First-principles data

HfO2 [Pca21], W on Hf's site, charge -3, spin 1/2, about C1 symmetry, nucleus: Hf with 7 O at 2.03 to 2.28 Å, 3.04 Å from the atom with the most spin / HSE06 (remark: the electron may be partly the host's own) / net spin on the atom (in its Voronoi cell): -0.004 electrons / net d spin on the atom (in its PAW sphere): -0.004 electrons
4H-silicon carbide, Si_C-Ti_Si complex, 4H polytype, charge +3, spin 1/2, on the quasi-cubic site of C and the quasi-cubic site of Si, about Cs symmetry, nucleus: C with 4 Si at 1.87 to 1.90 Å, 3.74 Å from the atom with the most spin, mean of 2 alike / r²SCAN on HSE06 geometries (remark: the ground state is unsure) / net spin on the atom (in its Voronoi cell): 0.011 electrons